DFT results

The reaction [C4H9S]* + TiCl4 → Cl* + [C4H9S]TiCl3* at a full inhibitor layer of butanethiol (bound by BuSH → C4H9S* + ½ H2; 5.6 per nm²) on clean TiN (100) facet (1.78 nm² surface unit cell, gas-phase pressure of 10 Pa) was studied in transition-state theory on optB88-vdW//r2SCAN+rVV10 (remark: not checked against measurements; a higher saddle may lie on the way; from a constrained structure, not a true saddle; the reference layer relaxed to a lower form; the top may be a constrained point on the way into the layer; with estimated vibrations), where its log10 of the forward rate constant from the adsorbed state (s⁻¹) at 250 °C equals -15.2.